Simulation summary

Task: estimate the r2SCAN meta-GGA result for monoclinic Fe₁₀CoPd (C2/m, no. 12) (+1% [010] uniaxial strain).
Answer: average volume per atom 12.1 Å3/atom

Q: What does PBEsol+DMFT give for rhombohedral Al₂HfVN₄ (R3m, no. 160) (constrained to the Cr₂HfVN₄ lattice)?
A: The maximum dynamically screened moment of a d shell in the paramagnetic state is 0.551 μ_B, the largest instantaneous d-electron local moment is 1.838 μ_B and the effective mass enhancement is 1.636.

Task: estimate the rVV10 result for Hf2SnV2S10 (P-3m1) (on the lattice of Hf2SnV2Se10).
Answer: net magnetic moment μ 0.14 μB/atom

Q: What does r2SCAN meta-GGA give for tetragonal Hf₂Ge (I4/mcm, no. 140) ((110) biaxial strain, ε_∥ = +1.6%, ε_⊥ = 0) (remark: doubtful)?
A: The electronic density of states near the Fermi level (within about 0.2 eV) is 0.371 states/eV per atom.

Task: estimate the PET-OMat-S (machine-learned potential) result for Sr2MgSe3 (Immm).
Answer: E_f -1.72 eV per atom

Task: estimate the r2SCAN meta-GGA result for tetragonal Sc₅Sb₄Te (I4/m, no. 87).
Answer: average volume per atom 25.4 Å3/atom

Task: estimate the HSE06 hybrid DFT result for tetragonal HfZrIr₂Co₂Pb₂ (P-4m2, no. 115) (remark: doubtful: it relaxed to a cell whose proportions differ from the given one's by over 8%).
Answer: E_f -0.52 eV per atom

Q: What does r2SCAN+D3(BJ) give for rhombohedral BiInTe₃ (R3m, no. 160)?
A: The theoretical band gap is 0.34 eV.

Q: What does PBEsol+DMFT give for rhombohedral Na₃VSSe₃ (R3m, no. 160) (constrained to the Ag₃VSSe₃ lattice)?
A: The maximum dynamically screened moment of a d shell in the paramagnetic state is 0.041 μ_B and the largest instantaneous d-electron local moment is 1.718 μ_B.

Task: estimate the RPA@r2SCAN result for tetragonal Ni₃HgAl₂ (P4/mmm, no. 123).
Answer: E_f -0.38 eV per atom

Task: estimate the r2SCAN meta-GGA result for trigonal LaPtSbO₆ (P-31m, no. 162).
Answer: theoretical band gap 1.30 eV

Q: What does DFT (PBEsol) give for WCo2Ni (I4/mmm) (at 5 GPa)?
A: The average volume per atom is 11.2 Å3/atom.